DFT results

Within HSE06 hybrid DFT, the (10-10) surface of BaRh2Sb in R-3m (7.8 Å film) is found to have a calculated energy gap of 0.00 eV.